First-principles data

r2SCAN meta-GGA predicts that the lithium copper silicide Li4CuSi in P4/mmm, no. 123 has a formation enthalpy of 0.2 eV per atom.
r2SCAN meta-GGA predicts that Hf2TaRu in P4/mmm has a formation enthalpy of -0.3 eV per atom.
DFT-LDA predicts that Se2PtS6 in C2/m, no. 12 (remark: doubtful: it includes the strain energy of another functional's geometry) has a formation enthalpy of -0.1 eV per atom.
r2SCAN+D4 gives LiSb3O4I2 in Amm2 (remark: doubtful: it includes the strain energy of another functional's geometry) a formation enthalpy of -1.3 eV per atom.
r2SCAN+D3(BJ)-ATM predicts that BaHfP2O8 in P-3m1, no. 164 has a formation enthalpy of -3.1 eV per atom.
DFT (PBEsol) predicts that Cu2PbGeCl6 in R-3, no. 148 has a formation enthalpy of -0.8 eV per atom.
rMS-RPBEl predicts that ordered Ba0.5Sr0.5Cu in P4/mmm, no. 123 has a formation enthalpy of 0.1 eV per atom.
HSE06 hybrid DFT predicts that NaSbTe2 in R3m has a formation enthalpy of -0.5 eV per atom.
r2SCAN meta-GGA predicts that the Mo-Ni compound Mo3Ni in Cmmm, no. 65 has a formation enthalpy of 0.1 eV per atom.
r2SCAN+D3(BJ) gives GaAsO4 in F-43m, no. 216 a formation enthalpy of -1.5 eV per atom. Measurements on GaAsO4 (P3121) find a formation enthalpy of -240.6 kcal/mol (298 K).
MS2 gives GeHfO4 in Cmmm, no. 65 (remark: doubtful: it includes the strain energy of another functional's geometry) a formation enthalpy of -2.5 eV per atom.
SCAN+rVV10 predicts that La3Te2S in P-3m1, no. 164 has a formation enthalpy of -2.0 eV per atom.
DFT (PBEsol) predicts that Sn4Se5 in I4/m has a formation enthalpy of -0.4 eV per atom.
r2SCAN meta-GGA predicts that the lead cadmium tin selenide PbCdSn2Se4 in Pmmm, no. 47 has a formation enthalpy of -0.5 eV per atom.
SOGGA gives Zr4Ta4HgAu3 in I4mm a formation enthalpy of -0.3 eV per atom.
r2SCAN meta-GGA gives KGaGeSe4 in I-4, no. 82 a formation enthalpy of -0.8 eV per atom.
r2SCAN+D4 gives Li3PS4 in I-42m (remark: doubtful: it includes the strain energy of another functional's geometry) a formation enthalpy of -1.1 eV per atom.
DFT (PBEsol) gives ordered GaP0.25As0.5Sb0.25 in P-42m, no. 111 a formation enthalpy of -0.3 eV per atom.
r2SCAN meta-GGA gives the thallium tin bromide TlSnBr3 in R3c, no. 161 (remark: doubtful: it relaxed to a cell whose proportions differ from the given one's by over 8%) a formation enthalpy of -1.0 eV per atom.
vdW-DF2 predicts that the hafnium niobium telluride Hf2NbTe2 in I4/mmm, no. 139 has a formation enthalpy of -0.5 eV per atom.
TM predicts that the Mg-Rh-In compound MgRh2In in Fm-3m, no. 225 has a formation enthalpy of -0.6 eV per atom.
r2SCAN+SOC gives the cadmium sulfide CdS in R3m, no. 160 (remark: doubtful: it includes the strain energy of another functional's geometry) a formation enthalpy of -0.8 eV per atom. Experimentally, CdS (hexagonal, P63mc) has a formation enthalpy of -161.9 kJ/mol.
DFT-LDA predicts that the zirconium nitride Zr2N in R-3m, no. 166 has a formation enthalpy of -1.5 eV per atom.
DFT-LDA predicts that CsRb4I5 in Immm has a formation enthalpy of -1.8 eV per atom.